Compound	Space group	System	lab value	Functional	Calculated smallest direct gap [eV]
BaO6SrZr2	P4/mmm	pressure: 12 GPa	-	GW (G0W0 from PBE)	5.053
HfSSe	P3m1	-	-	B3PW91	2.810
CdMgO3Zn	P3m1	-	-	r2SCAN	0.894
zinc-blende AlP	F-43m	biaxially strained by +3% in the (111) plane	unstrained AlP (zincblende, F-43m): smallest direct gap = 3.63 eV (4 K, optical)	HSE06@PBE	3.417
cubic NaTaO3	Pm-3m	+4.5% shear strain between [110] and [001]	unstrained NaTaO3 (perovskite, Pnma): band gap = 4.0 eV (approximate)	GW (G0W0 from PBE)	4.216
hafnon (HfO4Si)	-	-	-	HSE06@PBE	7.653
Ba2CdHgSe4	Pmn21	lattice parameters set to Ba2CdHgS4 values	-	PBEsol	0.971
rock-salt MgS	Fm-3m	pressure: 10 GPa	-	GW (G0W0 from PBE)	5.993